| Compound | Space group | Case | Method | Remark | Result |
|---|---|---|---|---|---|
| corundum (aluminium oxide) | - | germanium replacing aluminum next to an aluminum monovacancy ($\mathrm{Ge_{Al}}$–$\mathrm{V_{Al}}$), most stable geometry for each charge state | r2SCAN | the spin is unsure; the supercell may bias an open shell's anisotropy; not checked against measurements | lowest principal value of the elastic dipole (positive if it expands the crystal) (charge 0) 3.4 eV; middle principal value of the elastic dipole (positive if it expands the crystal) (charge 0) 3.4 eV; highest principal value of the elastic dipole (positive if it expands the crystal) (charge 0) 8.8 eV |
| dicopper oxide | Pn-3m, no. 224 | chlorine replacing oxygen next to chlorine replacing oxygen ($\mathrm{Cl_{O}}$–$\mathrm{Cl_{O}}$), most stable geometry for each charge state | HSE06 | not checked against measurements | lowest principal value of the elastic dipole (positive if it expands the crystal) (charge 0) -5.6 eV; middle principal value of the elastic dipole (positive if it expands the crystal) (charge 0) -1.2 eV; highest principal value of the elastic dipole (positive if it expands the crystal) (charge 0) 2.2 eV |
| m-hafnium dioxide | - | niobium replacing hafnium next to tin replacing hafnium ($\mathrm{Nb_{Hf}}$–$\mathrm{Sn_{Hf}}$), most stable geometry for each charge state | DD-r2SCAN | not checked against measurements | lowest principal value of the elastic dipole (positive if it expands the crystal) (charge +1, Fermi level at the valence band top) -9.5 eV; middle principal value of the elastic dipole (positive if it expands the crystal) (charge +1, Fermi level at the valence band top) -5.9 eV; highest principal value of the elastic dipole (positive if it expands the crystal) (charge +1, Fermi level at the valence band top) 0.3 eV |
| hexagonal La2O3 | P-3m1 | S on O's site next to a vacancy of O, in the lowest form on its migration path | HSE06 | not checked against measurements | lowest principal value of the elastic dipole (positive if it expands the crystal) (charge +2, Fermi level at the valence band top) 13.0 eV; middle principal value of the elastic dipole (positive if it expands the crystal) (charge +2, Fermi level at the valence band top) 15.5 eV; highest principal value of the elastic dipole (positive if it expands the crystal) (charge +2, Fermi level at the valence band top) 17.4 eV |
| wurtzite gallium(III) nitride | P6$_3$mc, no. 186 | tin replacing gallium next to a nitrogen monovacancy ($\mathrm{Sn_{Ga}}$–$\mathrm{V_{N}}$), most stable geometry for each charge state | HSE06 | not checked against measurements | lowest principal value of the elastic dipole (positive if it expands the crystal) (charge +2, Fermi level at the valence band top) 5.6 eV; middle principal value of the elastic dipole (positive if it expands the crystal) (charge +2, Fermi level at the valence band top) 8.9 eV; highest principal value of the elastic dipole (positive if it expands the crystal) (charge +2, Fermi level at the valence band top) 11.4 eV |
| α-quartz SiO2 | P3221 | Ge on Si's site next to a vacancy of Si, in its lowest form at each charge | r2SCAN | depends on the cell's size; not checked against measurements | lowest principal value of the elastic dipole (positive if it expands the crystal) (charge 0) -19.5 eV; middle principal value of the elastic dipole (positive if it expands the crystal) (charge 0) 4.3 eV; highest principal value of the elastic dipole (positive if it expands the crystal) (charge 0) 10.3 eV |
| bixbyite yttrium(III) oxide | - | interstitial gallium atom ($\mathrm{Ga_{i}}$), in the lowest-lying minimum on its diffusion path | r2SCAN | not checked against measurements | lowest principal value of the elastic dipole (positive if it expands the crystal) (charge +3, Fermi level at the valence band top) 12.9 eV; middle principal value of the elastic dipole (positive if it expands the crystal) (charge +3, Fermi level at the valence band top) 14.8 eV; highest principal value of the elastic dipole (positive if it expands the crystal) (charge +3, Fermi level at the valence band top) 18.0 eV |
| beta-silicon nitride | P6$_3$/m, no. 176 | titanium replacing silicon next to an interstitial hydrogen atom ($\mathrm{Ti_{Si}}$–$\mathrm{H_{i}}$), most stable geometry for each charge state | DD-r2SCAN | not checked against measurements | lowest principal value of the elastic dipole (positive if it expands the crystal) (charge +1, Fermi level at the valence band top) 12.0 eV; middle principal value of the elastic dipole (positive if it expands the crystal) (charge +1, Fermi level at the valence band top) 15.1 eV; highest principal value of the elastic dipole (positive if it expands the crystal) (charge +1, Fermi level at the valence band top) 16.9 eV |
| rhombohedral lanthanum aluminum oxide | - | strontium replacing lanthanum next to an interstitial hydrogen atom ($\mathrm{Sr_{La}}$–$\mathrm{H_{i}}$), most stable geometry for each charge state | HSE06 | rough, as the host's stress is far from linear; the supercell may bias an open shell's anisotropy; depends on the cell's size; not checked against measurements | lowest principal value of the elastic dipole (positive if it expands the crystal) (charge +1, Fermi level at the valence band top) 0.2 eV; middle principal value of the elastic dipole (positive if it expands the crystal) (charge +1, Fermi level at the valence band top) 5.7 eV; highest principal value of the elastic dipole (positive if it expands the crystal) (charge +1, Fermi level at the valence band top) 10.8 eV |
| cubic scandium(III) oxide | - | fluorine replacing oxygen next to fluorine replacing oxygen ($\mathrm{F_{O}}$–$\mathrm{F_{O}}$), most stable geometry for each charge state | HSE06 | the supercell may bias an open shell's anisotropy; not checked against measurements | lowest principal value of the elastic dipole (positive if it expands the crystal) (charge -1, Fermi level at the valence band top) 6.7 eV; middle principal value of the elastic dipole (positive if it expands the crystal) (charge -1, Fermi level at the valence band top) 7.8 eV; highest principal value of the elastic dipole (positive if it expands the crystal) (charge -1, Fermi level at the valence band top) 11.9 eV |
| W | Im-3m | Pd on W's site next to a vacancy of W, in the lowest form on its migration path | PBEsol | this method missed its lab check | lowest principal value of the elastic dipole (positive if it expands the crystal) -16.0 eV; middle principal value of the elastic dipole (positive if it expands the crystal) -12.7 eV; highest principal value of the elastic dipole (positive if it expands the crystal) -12.7 eV |
| wurtzite beryllia | P6$_3$mc, no. 186 | interstitial sulfur atom ($\mathrm{S_{i}}$), in the lowest-lying minimum on its diffusion path | r2SCAN | not checked against measurements | lowest principal value of the elastic dipole (positive if it expands the crystal) (charge -2, Fermi level at the valence band top) 41.4 eV; middle principal value of the elastic dipole (positive if it expands the crystal) (charge -2, Fermi level at the valence band top) 42.4 eV; highest principal value of the elastic dipole (positive if it expands the crystal) (charge -2, Fermi level at the valence band top) 49.8 eV |
| disilicon dinitride oxide | Cmc2$_1$, no. 36 | interstitial hafnium atom ($\mathrm{Hf_{i}}$), in the lowest-lying minimum on its diffusion path | PBEsol | the supercell may bias an open shell's anisotropy; not checked against measurements | lowest principal value of the elastic dipole (positive if it expands the crystal) (charge +2, Fermi level at the valence band top) -8.4 eV; middle principal value of the elastic dipole (positive if it expands the crystal) (charge +2, Fermi level at the valence band top) -0.4 eV; highest principal value of the elastic dipole (positive if it expands the crystal) (charge +2, Fermi level at the valence band top) 6.6 eV |
| cubic cadmium telluride | - | interstitial boron atom ($\mathrm{B_{i}}$), in the lowest-lying minimum on its diffusion path | r2SCAN | not checked against measurements | lowest principal value of the elastic dipole (positive if it expands the crystal) (charge +3, Fermi level at the valence band top) 15.1 eV; middle principal value of the elastic dipole (positive if it expands the crystal) (charge +3, Fermi level at the valence band top) 15.1 eV; highest principal value of the elastic dipole (positive if it expands the crystal) (charge +3, Fermi level at the valence band top) 16.9 eV |
| zinc-blende GaAs | F-43m | Ga on As's site next to N on As's site, in its lowest form at each charge | r2SCAN | - | lowest principal value of the elastic dipole (positive if it expands the crystal) (charge -1, Fermi level at the valence band top) -13.8 eV; middle principal value of the elastic dipole (positive if it expands the crystal) (charge -1, Fermi level at the valence band top) -10.8 eV; highest principal value of the elastic dipole (positive if it expands the crystal) (charge -1, Fermi level at the valence band top) -9.8 eV |
| rutile stannic oxide | - | interstitial vanadium atom, in the lowest-lying minimum on its diffusion path | PBEsol | the supercell may bias an open shell's anisotropy; not checked against measurements | lowest principal value of the elastic dipole (positive if it expands the crystal) (charge +3, Fermi level at the valence band top) 9.6 eV; middle principal value of the elastic dipole (positive if it expands the crystal) (charge +3, Fermi level at the valence band top) 10.2 eV; highest principal value of the elastic dipole (positive if it expands the crystal) (charge +3, Fermi level at the valence band top) 19.3 eV |
| wurtzite aluminum nitride | - | hafnium replacing aluminum next to magnesium replacing aluminum ($\mathrm{Hf_{Al}}$–$\mathrm{Mg_{Al}}$), most stable geometry for each charge state | HSEsol | not checked against measurements | lowest principal value of the elastic dipole (positive if it expands the crystal) (charge 0) 9.7 eV; middle principal value of the elastic dipole (positive if it expands the crystal) (charge 0) 19.0 eV; highest principal value of the elastic dipole (positive if it expands the crystal) (charge 0) 20.3 eV |
| beta-gallia | - | beryllium replacing gallium next to calcium replacing gallium ($\mathrm{Be_{Ga}}$–$\mathrm{Ca_{Ga}}$), most stable geometry for each charge state | DD-r2SCAN | the pair may not be bound; not checked against measurements | lowest principal value of the elastic dipole (positive if it expands the crystal) (charge -2, Fermi level at the valence band top) 3.7 eV; middle principal value of the elastic dipole (positive if it expands the crystal) (charge -2, Fermi level at the valence band top) 8.1 eV; highest principal value of the elastic dipole (positive if it expands the crystal) (charge -2, Fermi level at the valence band top) 9.6 eV |
| body-centered cubic niobium metal | - | chromium substitutional next to a single vacancy ($\mathrm{Cr_{Nb}}$–$\mathrm{V_{Nb}}$), in the lowest-lying minimum on its diffusion path | PBEsol | this method missed its lab check | lowest principal value of the elastic dipole (positive if it expands the crystal) -16.6 eV; middle principal value of the elastic dipole (positive if it expands the crystal) -16.6 eV; highest principal value of the elastic dipole (positive if it expands the crystal) -15.5 eV |
| zinc-blende GaP | F-43m | Zr on Ga's site, in its lowest form at each charge | r2SCAN | not checked against measurements | lowest principal value of the elastic dipole (positive if it expands the crystal) (charge 0) 5.7 eV; middle principal value of the elastic dipole (positive if it expands the crystal) (charge 0) 6.9 eV; highest principal value of the elastic dipole (positive if it expands the crystal) (charge 0) 8.9 eV |
| HfSiO4 | I41/amd | N on O's site next to Ti on Hf's site, in its lowest form at each charge | HSE06 | the supercell may bias an open shell's anisotropy; not checked against measurements | lowest principal value of the elastic dipole (positive if it expands the crystal) (charge 0) -8.8 eV; middle principal value of the elastic dipole (positive if it expands the crystal) (charge 0) -6.4 eV; highest principal value of the elastic dipole (positive if it expands the crystal) (charge 0) -3.4 eV |
| zinc-blende ZnS | F-43m, no. 216 | lithium replacing zinc next to a zinc monovacancy ($\mathrm{Li_{Zn}}$–$\mathrm{V_{Zn}}$), in the lowest-lying minimum on its diffusion path | HSE06 | the pair may not be bound; not checked against measurements | lowest principal value of the elastic dipole (positive if it expands the crystal) (charge -3, Fermi level at the valence band top) -2.7 eV; middle principal value of the elastic dipole (positive if it expands the crystal) (charge -3, Fermi level at the valence band top) -2.1 eV; highest principal value of the elastic dipole (positive if it expands the crystal) (charge -3, Fermi level at the valence band top) -2.0 eV |
| 4H-silicon carbide | - | magnesium replacing silicon next to oxygen replacing carbon ($\mathrm{Mg_{Si}}$–$\mathrm{O_{C}}$), most stable geometry for each charge state | DD-r2SCAN | not checked against measurements | lowest principal value of the elastic dipole (positive if it expands the crystal) (charge 0) 3.7 eV; middle principal value of the elastic dipole (positive if it expands the crystal) (charge 0) 6.6 eV; highest principal value of the elastic dipole (positive if it expands the crystal) (charge 0) 7.7 eV |
| zincite (zinc(II) oxide) | - | indium replacing zinc next to an oxygen monovacancy ($\mathrm{In_{Zn}}$–$\mathrm{V_{O}}$), most stable geometry for each charge state | DD-r2SCAN | the pair may not be bound; not checked against measurements | lowest principal value of the elastic dipole (positive if it expands the crystal) (charge +3, Fermi level at the valence band top) 19.5 eV; middle principal value of the elastic dipole (positive if it expands the crystal) (charge +3, Fermi level at the valence band top) 27.7 eV; highest principal value of the elastic dipole (positive if it expands the crystal) (charge +3, Fermi level at the valence band top) 27.7 eV |
| cubic boron arsenide | - | silicon replacing arsenic next to a boron monovacancy ($\mathrm{Si_{As}}$–$\mathrm{V_{B}}$), most stable geometry for each charge state | DD-r2SCAN | not checked against measurements | lowest principal value of the elastic dipole (positive if it expands the crystal) (charge -2, Fermi level at the valence band top) -16.9 eV; middle principal value of the elastic dipole (positive if it expands the crystal) (charge -2, Fermi level at the valence band top) 2.6 eV; highest principal value of the elastic dipole (positive if it expands the crystal) (charge -2, Fermi level at the valence band top) 2.6 eV |
| HZO | Pc, no. 7 | yttrium replacing hafnium next to an oxygen monovacancy ($\mathrm{Y_{Hf}}$–$\mathrm{V_{O}}$), ordered alloy, ground-state structure in each charge state | HSE06 | not checked against measurements | lowest principal value of the elastic dipole (positive if it expands the crystal) (charge -1, Fermi level at the valence band top) 3.7 eV; middle principal value of the elastic dipole (positive if it expands the crystal) (charge -1, Fermi level at the valence band top) 7.1 eV; highest principal value of the elastic dipole (positive if it expands the crystal) (charge -1, Fermi level at the valence band top) 10.3 eV |
| ZB indium(III) phosphide | - | osmium replacing indium ($\mathrm{Os_{In}}$), most stable geometry for each charge state | DD-r2SCAN | - | lowest principal value of the elastic dipole (positive if it expands the crystal) (charge 0) -9.1 eV; middle principal value of the elastic dipole (positive if it expands the crystal) (charge 0) -8.8 eV; highest principal value of the elastic dipole (positive if it expands the crystal) (charge 0) -3.7 eV |
| diamond cubic Si | Fd-3m | Ga on Si's site next to Te on Si's site, in its lowest form at each charge | DD-r2SCAN | - | lowest principal value of the elastic dipole (positive if it expands the crystal) (charge 0) 5.8 eV; middle principal value of the elastic dipole (positive if it expands the crystal) (charge 0) 10.3 eV; highest principal value of the elastic dipole (positive if it expands the crystal) (charge 0) 10.3 eV |
| diamond-cubic germanium | - | arsenic substitutional next to an antimony substitutional ($\mathrm{As_{Ge}}$–$\mathrm{Sb_{Ge}}$), most stable geometry for each charge state | DD-r2SCAN | the pair may not be bound | lowest principal value of the elastic dipole (positive if it expands the crystal) (charge +2, Fermi level at the valence band top) 7.5 eV; middle principal value of the elastic dipole (positive if it expands the crystal) (charge +2, Fermi level at the valence band top) 7.8 eV; highest principal value of the elastic dipole (positive if it expands the crystal) (charge +2, Fermi level at the valence band top) 7.8 eV |
| diamond (carbon) | - | beryllium substitutional next to an oxygen substitutional ($\mathrm{Be_{C}}$–$\mathrm{O_{C}}$), most stable geometry for each charge state | DD-r2SCAN | - | lowest principal value of the elastic dipole (positive if it expands the crystal) (charge -1, Fermi level at the valence band top) 6.2 eV; middle principal value of the elastic dipole (positive if it expands the crystal) (charge -1, Fermi level at the valence band top) 9.5 eV; highest principal value of the elastic dipole (positive if it expands the crystal) (charge -1, Fermi level at the valence band top) 33.4 eV |
| B3 aluminum arsenide | - | carbon replacing arsenic next to tellurium replacing arsenic ($\mathrm{C_{As}}$–$\mathrm{Te_{As}}$), most stable geometry for each charge state | DD-r2SCAN | not checked against measurements | lowest principal value of the elastic dipole (positive if it expands the crystal) (charge 0) -9.3 eV; middle principal value of the elastic dipole (positive if it expands the crystal) (charge 0) -9.2 eV; highest principal value of the elastic dipole (positive if it expands the crystal) (charge 0) -7.7 eV |
| boron nitride | F-43m, no. 216 | beryllium replacing boron next to carbon replacing boron ($\mathrm{Be_{B}}$–$\mathrm{C_{B}}$), most stable geometry for each charge state | HSE06 | not checked against measurements | lowest principal value of the elastic dipole (positive if it expands the crystal) (charge 0) 1.7 eV; middle principal value of the elastic dipole (positive if it expands the crystal) (charge 0) 2.5 eV; highest principal value of the elastic dipole (positive if it expands the crystal) (charge 0) 3.5 eV |